{"formula": "AuInBi", "sg": "P6_3mc", "case": "(11-20) slab, thickness t = 9.0 Å", "xc": "PBEsol", "surface energy [J/m²]": 0.4}
{"formula": "cubic cadmium selenide", "sg": "F-43m", "case": "(110) slab, thickness t = 6.5 Å", "xc": "r²SCAN", "surface energy [J/m²]": 0.4}
{"formula": "SrCuGe", "sg": "P2_13", "case": "(001) slab, thickness t = 6.5 Å", "xc": "r²SCAN", "remark": "doubtful: it includes the strain energy of another functional's geometry", "surface energy [J/m²]": 0.8}
{"formula": "Ti2Cu3Al", "sg": "P6_3/mmc", "case": "(10-10) slab, thickness t = 8.5 Å", "xc": "r²SCAN", "surface energy [J/m²]": 2.0}
{"formula": "V2TiMoO8", "sg": "Cmm2", "case": "(100) slab, thickness t = 9.7 Å", "xc": "PBEsol", "remark": "doubtful", "surface energy [J/m²]": 0.8}
{"formula": "heterogenite-3R (HCoO2)", "case": "(10-10) slab, thickness t = 4.9 Å", "xc": "PBEsol", "surface energy [J/m²]": 2.4}
{"formula": "HfAsP", "sg": "P4/nmm", "case": "(100) slab, thickness t = 10.7 Å", "xc": "SevenNet-l3i5 (machine-learned potential)", "surface energy [J/m²]": 1.5}
{"formula": "NaCaP", "sg": "F-43m", "case": "(110) slab, thickness t = 9.5 Å", "xc": "PET-OMat-S (machine-learned potential)", "surface energy [J/m²]": 0.5}
{"formula": "Au2Ag", "sg": "Pnma", "case": "(100) slab, thickness t = 11.6 Å", "xc": "MACE-MPA-0 (machine-learned potential)", "surface energy [J/m²]": 0.9}
{"formula": "β-SrHN", "case": "(001) slab, thickness t = 11.1 Å", "xc": "PBEsol", "surface energy [J/m²]": 0.4}
{"formula": "MgPd6Ga8", "sg": "R-3", "case": "(0001) surface, 10.3 Å film", "xc": "PBEsol", "surface energy [J/m²]": 1.2}
{"formula": "Mg3La4Y", "sg": "P4/mmm", "case": "(110) surface, 10.9 Å film", "xc": "PBEsol", "surface energy [J/m²]": 0.9}